Task: estimate the GGA-PBEsol result for ordered Mg0.2Hg0.8Se0.4Te0.6 [I-4m2].
Answer: isotropic aggregate VS 1.349 km/s and θD^el 142.4 K

Task: estimate the r2SCAN+SOC result for Lu4AuCu2Ga [R-3m].
Answer: DOS within ~0.2 eV of EF 0.542 states/eV per atom

Task: estimate the SG4 result for TaMo3Se7Te [P3m1].
Answer: DOS within ~0.4 eV of EF 0.241 states/eV per atom

Task: estimate the r2SCAN meta-GGA result for ordered Cd0.5Hg0.5S0.5Se0.5 [Ima2].
Answer: V/N 27.5 Å³ per atom